Calculated properties

| formula | symmetry | case | method | remark | result | experiment |
|---|---|---|---|---|---|---|
| SnGeO4 | P-421m | - | DFT-PBE | - | lattice constant a 4.660 Å; lattice constant c 6.163 Å; density 6.337 g/cm³; mean distance to the nearest neighbour 1.946 Å | - |
| PtPd2Ni3Si3 | Amm2 | - | DFT-PBE | - | longest distance from Pd to its first shell of neighbours 2.780 Å | - |
| GeSi3 | P3m1 | (10-10) plane strained biaxially by -1% | DFT (LDA) | - | energy relative to the unstrained cell 2.930 meV/atom; mean in-plane stress, positive in tension -2.231 GPa | - |
| FeMnCdPb | P4mm | - | SevenNet-l3i5 (machine-learned potential) | without LO-TO splitting | highest zone-center phonon frequency 165 cm⁻¹ | - |
| cubic CaMoO3 | - | 6 GPa | DFT-PBEsol | without LO-TO splitting | highest zone-center phonon frequency 756 cm⁻¹ | - |
| β-CoAl | - | uniaxial [001] strain of +2.25% | DFT-PBEsol | - | density 6.292 g/cm³; mean distance to the nearest neighbour 2.452 Å; shortest distance from Al to its first shell of neighbours 2.452 Å; longest distance from Al to its first shell of neighbours 2.452 Å; mean transverse strain -0.693 % | unstrained CoAl (B2, Pm-3m): density = 6.14 g/cm³ (from lattice parameters) |
| AgTaO3 | R-3c | - | DFT (LDA) | - | hole mass (harmonic mean over directions) 1.602 m_e | - |
| TaSiC2 | P3m1 | - | PET-OMAD-S (machine-learned potential) | - | bulk modulus 205 GPa | - |